Calculated properties

When a sheet of WMoTe4 (+0.8% biaxial strain in its plane) is calculated with PBE, the valence band maximum below the vacuum level is 4.83 eV.
We ran r2SCAN on a 2D slab of BiSbSe3 (+1% biaxial strain in its plane) (remark: doubtful) and found that its valence band maximum below the vacuum level is 5.91 eV.